First-principles data

low-density a-InGaZnO₄ model with ρ = 5.53 g·cm⁻³, O atom (bonded to 2 In and 2 Ga; 2.98 Å from the defect) at interstitial H (charge +1; as a hydroxyl; nearest metals Ga at 2.4 Å, Ga at 2.5 Å, In at 2.7 Å, Ga at 2.8 Å and In at 3.5 Å) by HSE06 on r²SCAN geometries (remark: such values missed their lab check; a learned potential made the glass) => C_Q (e²qQ/h) of ¹⁷O -3.09 MHz